Computed values

Compound; Symmetry; Functional; Formation enthalpy [eV per atom]
Ga3PAsSb; Imm2; r²SCAN; -0.4